Calculated properties

GGA-PBEsol gives substitutional Na on the Ba site (Na_Ba) in orthorhombic SnBaO₃ (Imma) (1-in-6 replacement) an a-axis length of 5.816 Å, a b of 8.218 Å, a lattice constant c of 5.819 Å, a mean dopant–neighbour distance over the 12 closest atoms of 2.941 Å and a relative change in mean atomic volume of -0.747 %.

r²SCAN gives substitutional Sn on the Ta site (Sn_Ta) in TiAl3-type Pd₃Ta (11.1% Sn doping) an a-axis length of 3.910 Å, a lattice constant c of 7.992 Å, a mean dopant–neighbour distance over the 12 closest atoms of 2.828 Å and a relative change in mean atomic volume of 0.598 %.

r²SCAN predicts that ScZr5Zn4 (P4/mmm) has an a-axis length of 3.301 Å and a lattice constant c of 17.89 Å.

r²SCAN predicts that substitutional Ga on the Ti site (Ga_Ti) in monoclinic TiCr₂O₄ (C2/c) (1-in-4 replacement) has an a-axis length of 8.196 Å, a b of 8.152 Å, a lattice constant c of 6.240 Å, a mean dopant–neighbour distance over the 4 closest atoms of 1.869 Å and a relative change in mean atomic volume of -9.939 %.